Computed values

Within hybrid DFT (HSE06), the (11-20) surface of MgCd3STe3 in R3m (4.5 Å film) is found to have an ionization potential of 6.21 eV.
orthorhombic RhIr (010) in Pmmn, #59 (11.4 Å thick layer) was studied in hybrid DFT (HSE06), where its density of states within about 0.2 eV of the Fermi level equals 0.842 states/eV per atom.
The (100) surface of Cs2ZnSnTe4 in I-42m (18.0 Å film) was studied in DFT (r2SCAN), where its surface energy equals 0.19 J/m².
The point defect Ta(Nb) in tetragonal NbLa2O5 in I4/m, #87 (1-in-4 replacement) was studied in DFT (PBEsol), where its theoretical widest gap near the Fermi level equals 1.558 eV and its theoretical gap between filled and empty levels equals 1.558 eV.